r²SCAN-D4//ωB97X-D3(BJ) predicts that the process SbF2Br(g) + e⁻ → SbFBr(g) + F⁺(g) + 2e⁻ (remark: not checked against measurements) has a thermodynamic energy threshold E_thr at 0 K of 22.28 eV.
HSE06-D3(BJ)//r²SCAN+rVV10 predicts that the reaction O-Hf(NEtMe)3* + H2O → O-Hf(NEtMe)2(OH)* + HNEtMe (co-reactant's ligand exchange; following O-H* + Hf(NEtMe)4 → O-Hf(NEtMe)3* + HNEtMe; the grafted Hf is bonded to two O and one OH of the surface) on hydroxylated monoclinic ZrO2(001), with 7.5 bridging OH per nm² (1.07 nm² cell) (remark: r2SCAN+rVV10 missed its lab check on barriers; a higher saddle may lie on the way; the barrier may be largely the molecule's release from another site) has a barrier height referenced to the adsorbed state of 0.77 eV, a transition state energy with respect to the isolated reactants of -0.08 eV and a reverse barrier from the adsorbed products of 1.11 eV.
r²SCAN gives an O-O dimer formed by self-trapped holes (peroxide, defect charge +2) in a-InGaZnO4 (charge +2, as a peroxide ion, with O bonded to Zn at 1.98 Å, Zn at 2.15 Å, and O bonded to Ga at 1.96 Å, Zn at 2.04 Å) (remark: a learned potential made the glass; the holes would rather be in the valence band) a d_O–O of 1.509 angstrom, a highest local vibrational mode frequency of the defect (harmonic, frozen host) of 794 cm^-1 and a mean Bader charge on those oxygen atoms of -0.69 e.
r²SCAN+rVV10 predicts that polar o-HfO2 with 6.25% of the cations replaced by Ce (zero pressure, single Hf30Ce2O64 SQS realization, uniform (no nucleation or domain walls) switching through the tetragonal phase) has a transition-state cell volume normalised by the number of cation sites of 33.59 Å3 and a calculated bandgap energy (at the transition state) of 2.64 eV.